Simulation summary

Calculations on Si–H bond cleavage in SiH(OH)2-H by F⁻ in aqueous solution (explicit solvation by 3 further H2O, 1 mol dm⁻³ etchant, by an associative mechanism) with DLPNO-CCSD(T)/CBS//B3LYP-D4 plus ωB97M-V/SMD solvation (remark: this method missed its lab check) yield a G_rel of the reactant complex (RC) at 25 °C, with the infinitely separated reactants set to zero of 20.8 kJ mol⁻¹, a relative Gibbs energy of TS1 (Si-F formation, 25 °C, separated reactants taken as zero) of 50.4 kJ mol⁻¹, a Gibbs free energy of the first intermediate (adduct) relative to the separated reactants at 25 °C of 31.4 kJ mol⁻¹, a Gibbs energy at 25 °C of the second transition state, where the silicon–hydrogen bond breaks, referenced to infinitely separated reactants of 81.4 kJ mol⁻¹, a free energy of intermediate 2, with the bond cleaved and a new group on the centre, relative to the isolated reactants at 25 °C of 58.8 kJ mol⁻¹ and a relative Gibbs energy of the post-reaction complex (25 °C, separated reactants as zero) of -64.0 kJ mol⁻¹.
With r²SCAN-D4/SMD//B3LYP-D4, we obtain for the attack of HF(aq) that breaks the Si–N bond of Si(OH)3-NHSiH3 (a cluster representing silicon nitride) (without additional explicit water molecules, etchant 1 mol L⁻¹, associative route) (remark: this method missed its lab check) a G_rel of the reactant complex (RC) at 25 °C, with the infinitely separated reactants set to zero of 1.4 kJ mol⁻¹, a Gibbs free energy of the first transition state (Si-F bond formation and H transfer) relative to the separated reactants at 25 °C of 44.7 kJ mol⁻¹, a relative Gibbs energy of the intermediate adduct (25 °C, separated reactants taken as zero) of -45.6 kJ mol⁻¹, a Gibbs energy at 25 °C of the second transition state, where the silicon–nitrogen bond breaks, referenced to infinitely separated reactants of -35.4 kJ mol⁻¹ and a relative Gibbs energy of the post-reaction complex (25 °C, separated reactants as zero) of -68.5 kJ mol⁻¹.
With PBE0-D3(BJ)/SMD//B3LYP-D4, we obtain for the aqueous-phase oxidation of the silicon–germanium bond in SiH3-GeH3 (a model cluster for SiGe) using H2O2 as the oxidant along with HF (3 extra explicit H2O, preassociated etchant at 1 mol/L, multistep oxidation) (remark: this method missed its lab check) a G_rel of the reactant complex (RC) at 25 °C, with the infinitely separated reactants set to zero of 22.9 kJ mol⁻¹, a relative Gibbs energy of the intermediate adduct (25 °C, separated reactants taken as zero) of 98.1 kJ mol⁻¹, a TS2 Gibbs energy relative to the reactant asymptote, Ge-O forming, Si-Ge breaking, O-O breaking, 2 H transfers, 25 °C of 116.1 kJ mol⁻¹ and a relative Gibbs energy of the post-reaction complex (25 °C, separated reactants as zero) of -395.1 kJ mol⁻¹.
Calculations on hydrolytic cleavage of the silicon–oxygen bond of the SiO2 model compound Si(OH)3-OSi(OH)2F by H2O in an aqueous medium (+3 explicit H2O, pure H2O, associative) with ωB97M-V/C-PCM//B3LYP-D4 (remark: this method missed its lab check) yield a G_rel of the reactant complex (RC) at 25 °C, with the infinitely separated reactants set to zero of -1.4 kJ mol⁻¹, a relative Gibbs energy of TS1 (Si-O formation, 25 °C, separated reactants taken as zero) of 50.4 kJ mol⁻¹, a Gibbs free energy of the first intermediate (adduct) relative to the separated reactants at 25 °C of 51.1 kJ mol⁻¹, a ΔG(IM2) relative to isolated reactants (adduct, T = 25 °C) of 85.4 kJ mol⁻¹ and a relative Gibbs energy of the post-reaction complex (25 °C, separated reactants as zero) of 16.6 kJ mol⁻¹.
With ωB97M-V/C-PCM//B3LYP-D4, we obtain for the aqueous cleavage of the Ge-H bond of GeH2(SiH3)-H (a cluster model of SiGe) by water (helped by H3PO4) (3 further explicit waters, etchant at 1 mol/L, direct path with no adduct) (remark: this method missed its lab check) a G_rel of the reactant complex (RC) at 25 °C, with the infinitely separated reactants set to zero of 39.7 kJ mol⁻¹, an activation free energy ΔG‡ for Ge–H scission with Ge–O bond formation and 2 H transfers at 25 °C (referenced to infinitely separated reactants) of 168.4 kJ mol⁻¹ and a relative Gibbs energy of the post-reaction complex (25 °C, separated reactants as zero) of 38.3 kJ mol⁻¹.
With PBE0-D3(BJ)/SMD//B3LYP-D4, we obtain for the aqueous cleavage of the Si-Si bond of SiH(OH)-SiH2 in the ring SiH(OH)(SiH2)5 (a cluster model of amorphous silicon) by HF2⁻ (3 further explicit waters, etchant at 1 mol/L, associative path) (remark: this method missed its lab check) a G_rel of the reactant complex (RC) at 25 °C, with the infinitely separated reactants set to zero of 19.0 kJ mol⁻¹, a ΔG_TS1 vs. isolated reactants (Si–F bond making plus 2 H transfers, T = 25 °C) of 48.6 kJ mol⁻¹, a Gibbs free energy of the first intermediate (adduct) relative to the separated reactants at 25 °C of 42.9 kJ mol⁻¹, a Gibbs energy change from the separated reactants to transition state 2 (Si–Si bond scission) at 25 °C of 58.1 kJ mol⁻¹, a free energy of intermediate 2, with the bond cleaved and a new group on the centre, relative to the isolated reactants at 25 °C of 52.8 kJ mol⁻¹ and a free energy at 25 °C of the third activated complex (3 hydrogen transfers) with the separated reactants taken as zero of 51.8 kJ mol⁻¹.
With ωB97M-V/SMD//B3LYP-D4, we obtain for the scission of the Si–O bond of Si(CH2CH2CF3)(OH)2-OSiH3, a cluster model of a low-κ film or a silane monolayer, by HF together with H3O⁺ in water (explicit solvation by 3 extra waters, 1 molar etchant in preassociated form, associative channel) (remark: this method missed its lab check) a G_rel of the reactant complex (RC) at 25 °C, with the infinitely separated reactants set to zero of 24.6 kJ mol⁻¹, a ΔG_TS1 vs. isolated reactants (Si–F bond making plus 3 H transfers, T = 25 °C) of 70.4 kJ mol⁻¹, a Gibbs free energy of the first intermediate (adduct) relative to the separated reactants at 25 °C of 29.5 kJ mol⁻¹, a free energy of the hydrogen-transfer transition state TS2 with respect to the isolated reactants at 25 °C of 53.2 kJ mol⁻¹, a ΔG(IM2) relative to isolated reactants (adduct, T = 25 °C) of 45.0 kJ mol⁻¹ and a G_rel of the 3rd intermediate (adduct, T = 25 °C, zero at isolated reactants) of 40.7 kJ mol⁻¹.
With r²SCAN-D4/SMD//B3LYP-D4, we obtain for hydrolytic cleavage of the indium–arsenic bond of the InAs model compound In(OH)2(H2O)-AsH2 by H2O in an aqueous medium (no additional explicit H2O molecules, 1 mol/L etchant, hydrolytic route) (remark: this method missed its lab check; includes the metal's uptake of water; the metal may hold too few waters) a G_rel of the reactant complex (RC) at 25 °C, with the infinitely separated reactants set to zero of -2.0 kJ mol⁻¹, a relative Gibbs energy of transition state 1 with respect to the separated reactants, 2 H transfers, at 25 °C of 96.6 kJ mol⁻¹, a Gibbs free energy of the intermediate (bond intact, no new ligand other than water on the metal) relative to the separated reactants at 25 °C of 49.9 kJ mol⁻¹ and a relative Gibbs energy of the post-reaction complex (25 °C, separated reactants as zero) of 66.4 kJ mol⁻¹.
Calculations on the aqueous oxidation of the Si-H bond of Si(OSiH3)2(SiH3)-H (a cluster model of silicon's native oxide) by peracetic acid with HF (3 extra explicit H2O, preassociated etchant at 1 mol/L, multistep oxidation) with ωB97M-V/SMD//B3LYP-D4 (remark: this method missed its lab check) yield a G_rel of the reactant complex (RC) at 25 °C, with the infinitely separated reactants set to zero of 27.6 kJ mol⁻¹, a Gibbs free energy of the first transition state (Si-O bond formation and H transfer) relative to the separated reactants at 25 °C of 66.4 kJ mol⁻¹, a relative Gibbs energy of the intermediate adduct (25 °C, separated reactants taken as zero) of 64.9 kJ mol⁻¹, a relative Gibbs free energy of transition state 2 vs. separated reactants, H–O bond forming, Si–H and O–O bonds breaking and 2 H transfers, at 25 °C of 105.0 kJ mol⁻¹ and a relative Gibbs energy of the post-reaction complex (25 °C, separated reactants as zero) of -437.8 kJ mol⁻¹.
Calculations on aqueous Y-O scission with H3PO4 as the etching species (Y(OH)F(H2O)-OY(OH)2(H2O) cluster for Y2O3) (microsolvated by 3 extra waters, 1 mol/L etchant, metal binds the entering ligand first) with PBE0-D3(BJ)/SMD//B3LYP-D4 (remark: this method missed its lab check; includes the metal's uptake of water; the metal may hold too few waters; forms with a further bridge, which can be much lower, were left out) yield a G_rel of the reactant complex (RC) at 25 °C, with the infinitely separated reactants set to zero of -134.3 kJ mol⁻¹, a relative Gibbs energy of TS1 (Y-O formation, 25 °C, separated reactants taken as zero) of -122.6 kJ mol⁻¹ and a G(first intermediate) − G(separated reactants) at 25 °C (intermediate with the bond intact and a new non-water group on the metal) of -157.2 kJ mol⁻¹.
Calculations on the aqueous cleavage of the Si-O bond of SiF-O at a bridgehead of the cage Si(OSiH2O)3SiH (a cluster model of SiO2) by HF2⁻ (explicit solvation by 3 further H2O, 1 mol dm⁻³ etchant, by an associative mechanism) with ωB97M-V/C-PCM//B3LYP-D4 (remark: this method missed its lab check) yield a G_rel of the reactant complex (RC) at 25 °C, with the infinitely separated reactants set to zero of 34.1 kJ mol⁻¹, a relative Gibbs energy of TS1 (Si-F formation, 25 °C, separated reactants taken as zero) of 49.3 kJ mol⁻¹, a relative Gibbs energy of the intermediate adduct (25 °C, separated reactants taken as zero) of 15.9 kJ mol⁻¹, a ΔG‡ of the second TS (Si–O scission with H transfer, 25 °C) measured from the separated reactants of 42.7 kJ mol⁻¹ and a relative Gibbs energy of the post-reaction complex (25 °C, separated reactants as zero) of -16.1 kJ mol⁻¹.
Calculations on hydrolysis of GeH(SiH3)(OH)–SiH3 (a cluster mimicking SiGe) at the Ge–Si bond promoted by H3PO4(aq) (adduct-free direct pathway, 1 M etchant, 3 added explicit waters) with ωB97M-V/SMD//B3LYP-D4 (remark: this method missed its lab check) yield a G_rel of the reactant complex (RC) at 25 °C, with the infinitely separated reactants set to zero of 23.6 kJ mol⁻¹, a ΔG(separated reactants → TS1) at 25 °C for Ge–Si cleavage with Ge–O formation and H transfer of 168.8 kJ mol⁻¹, a Gibbs energy of the first intermediate relative to the separated reactants, with the bond broken and a new group on the center, 25 °C of 167.5 kJ mol⁻¹, a free energy of intermediate 2, with the bond cleaved and a new group on the centre, relative to the isolated reactants at 25 °C of 168.1 kJ mol⁻¹ and a relative Gibbs energy of the post-reaction complex (25 °C, separated reactants as zero) of -9.5 kJ mol⁻¹.